Task: estimate the r2SCAN+rVV10 result for AmAt₃ (R3̄).
Answer: μ_0M 0.38 T and spin polarization at E_F 100 %

Task: estimate the r2SCAN meta-GGA result for Ba₂Ni₂Ga₃ (C2/m) (remark: metallic, and in good metals electrons carry most of the heat).
Answer: bulk modulus divided by modulus of rigidity 2.24, P-wave velocity V_P 3.84 km/s, transverse sound velocity 2.03 km/s, average sound velocity 2.27 km/s, Debye temperature 243 K and theoretical minimum κ_L 0.57 W/mK

Q: What does r2SCAN meta-GGA give for Sc₈MgIr₂ (C2/m)?
A: The net magnetic moment μ is 0.00 μ_B/atom.

Task: estimate the r2SCAN meta-GGA result for Gd3Cu3Sb4 (I-43d).
Answer: computed min. direct gap 0.34 eV and computed band gap in the presence of spin-orbit coupling 0.22 eV

Measurements on Hf4Al3 (P6/mmm) find a density of 9.844 g/cm³ (X-ray).
Q: What does r2SCAN meta-GGA give for Hf₄Al₃ (P6/mmm)?
A: The G is 98.5 GPa, the Young's modulus (Y) is 233 GPa, the Poisson's ratio ν is 0.18, the density ρ is 9.90 g cm⁻³, the inverse volume compressibility is 122 GPa and the elastic anisotropy (universal index) is 0.05.

Q: What does r2SCAN meta-GGA give for Sr3Pd2P3 (Cmcm)?
A: The average Bader volume of Sr is 18.8 Å^3, the average Bader volume of Pd is 23.3 Å^3 and the average Bader volume of P is 26.3 Å^3.

Q: What does r2SCAN meta-GGA give for Sr₂PtAu₃ (Pmm2)?
A: The plasma frequency is 4.48 eV, the Fermi velocity v_F (rms) is 7.69 ×10⁵ m/s, the λ × ρ_0 is 19.6 ×10⁻¹⁶ Ω m², the plasma frequency along the direction where it is lowest is 3.57 eV, the largest principal plasma frequency is 5.03 eV and the ρλ along the most favorable axis is 14.9 ×10⁻¹⁶ Ω m².

Task: estimate the r2SCAN meta-GGA result for Ag₂InGa₂ (P6₃/mmc).
Answer: ε′(633 nm) -25 and ε_2 at 633 nm 32

Q: What does r2SCAN+rVV10 give for Na₂Pd(OH)₆ (P3̄)?
A: The absolute value of the nuclear quadrupole coupling constant of oxygen is 8.10 MHz, the highest nuclear quadrupole resonance frequency of oxygen is 2.27 MHz, the principal EFG component V_zz at the H site is 3.70 ×10²¹ V/m², the η_Q(H) is 0.08, the absolute value of the nuclear quadrupole coupling constant of hydrogen is 0.256 MHz and the highest nuclear quadrupole resonance frequency of hydrogen is 0.197 MHz.

Q: What does r2SCAN meta-GGA give for CaNiRh₂Ga₄ (R3̄m)?
A: The ε′(633 nm) is -7.7 and the ε_2 at 633 nm is 15.

Q: What does r2SCAN meta-GGA give for scheelite-type RbOsO₄?
A: The 4p-projected electron count per Rb site in the occupied bands is 6.0, the band center ε_4p − E_VBM of occupied Rb states is -10.47 eV, the 5d-projected electron count per Os site in the occupied bands is 4.8, the band center ε_5d − E_VBM of occupied Os states is -7.27 eV, the 2p-projected electron count per O site in the occupied bands is 4.7 and the band center ε_2p − E_VBM of occupied O states is -4.77 eV.

Task: estimate the r2SCAN meta-GGA result for IrZn₃ (I4/mmm).
Answer: unscreened Drude ħω_p 5.39 eV, smallest eigenvalue of the unscreened plasma frequency tensor 4.54 eV, position of the lowest plasmon resonance 15.81 eV, plasmonic quality factor −ε_1/ε_2 at 633 nm 0.21, solar-weighted absorptance of an optically thick sample 39 % and luminous transmittance of a 10 nm thick film 29 %

Task: estimate the r2SCAN meta-GGA result for V5As3 (I4/mcm).
Answer: bulk modulus B 116 GPa

Task: estimate the r2SCAN meta-GGA result for TlCrS₂ (R3m).
Answer: effective mass of conduction electrons within the a–b plane 0.47 mₑ and effective electron mass in the c direction 0.59 mₑ

Task: estimate the r2SCAN+rVV10 result for MoTe4Br (P-1).
Answer: bandgap pressure coefficient α_P -70.9 meV/GPa, computed bandgap volume deformation potential α_V 1.50 eV, computed dE_g^dir/d ln V 0.71 eV and inverse volume compressibility 21.1 GPa

Task: estimate the r2SCAN+U+rVV10 result for Cs2PbMnBr6 (P-3m1).
Answer: absolute value of the nuclear quadrupole coupling constant of bromine 79.6 MHz and highest nuclear quadrupole resonance frequency of bromine 40.2 MHz